Calculated properties

Q: What does DFT-LDA give for a (10-10) film of TaN (about 7 Å thick, with Nb for the outermost Ta)?
A: The theoretical band gap is 0.00 eV.